Simulation summary

hydroxylated monoclinic ZrO2(-111), with 4.5 bridging OH per nm², Cl atom (bonded to Zr of the surface; accepting 2 H bonds from O) of reacted HCl (split into Cl (on Zr) and H (on O)), coverage 0.75 per nm² by r²SCAN+rVV10 (remark: other products may be lower) → Cl–Zr(surf) bond length 2.60 Å, shortest accepted hydrogen-bond distance r(H···A) with O as donor 2.14 Å, z − z(top heavy atom of the adsorbate-free surface) 0.9 Å